First-principles data

Crystal; Case; Method; Remark; Occupied KS level of H measured from the conduction-band minimum, q = -1 [eV]
H interstitial in 1:2:4 (Ga:Sn:Zn) amorphous Ga-Sn-Zn oxide; mean of the values at the individual sites; HISS; "a learned potential made the glass; leaves out levels buried in the valence band, so may be too shallow"; -2.85
H interstitial in 3:1:2 (In:Al:Zn) amorphous In-Al-Zn oxide; 2-Zn environment, 3-site mean; HSE06; "a learned potential made the glass; probably too shallow; leaves out levels buried in the valence band"; -1.84